Simulation summary

We ran PBEsol on AuNiSn8 (C222) (biaxial ε∥ = -3%, (001) plane) and found that its atomic volume is 23 A^3/atom.

We ran r2SCAN on NiPtCu6 (P4/mmm) and found that its calculated band gap Eg is 0.0 eV.

We ran MACE-MPA-0 (machine-learned potential) on Mg4PdZn2 (R-3m) and found that its bulk modulus B is 50 GPa.

When CrO12W3 (I4mm) is calculated with PBEsol, the atomic volume is 14 A^3/atom.